DFT results

r2SCAN gives LaYPd4Sn2 [No. 187] an electrons per atom (filled shells, Pd 4d) of 9.3, a band centre from the Fermi level (filled shells, Pd 4d) of -3.25 eV, an electrons per atom (filled shells, Sn 5s) of 1.4, a band centre from the Fermi level (filled shells, Sn 5s) of -7.87 eV, an electrons per atom (filled shells, Sn 5p) of 2.8 and a band centre from the Fermi level (filled shells, Sn 5p) of -2.90 eV.
r2SCAN+rVV10 predicts that Na3Sr2UTe6 [No. 12] has an electron mass (along b) of 3.3 m_e, an electron mass (at 7° from the normal to the bc plane) of 3.9 m_e and an electron mass (at 7° from c) of 5.5 m_e.